formula, case, method, result
Ru(0001) with one fcc-bound H atom per top-layer Ru atom, "surface Ru atom (bonded to 3 H and 9 Ru, and to In of the adsorbate; 0.1 Å above the adsorbate-free surface's top heavy atom) beside intact adsorbed InCl3, adsorbed at an areal density of 0.99/nm²", r2SCAN+rVV10, shortest Ru–H bond 1.78 angstrom; longest Ru–H bond 1.79 angstrom; d_min(Ru–Ru) 2.67 angstrom; max. Ru-Ru bond distance 2.72 angstrom; Ru–In bond length to the adsorbate 2.90 angstrom
"Ca and Ge co-doped wurtzite AlN (16.7% and 16.7% of cation sites, respectively)", "σ = 0, Al32Ca8Ge8N48 SQS (one configuration), homogeneous P reversal, wurtzite → h-BN-like → inverted wurtzite", r2SCAN+rVV10, "mean anion displacement between the two polarization states, relative to the cations 1.204 angstrom; anion effective charge Z_eff averaged over its displacement -3.00 e"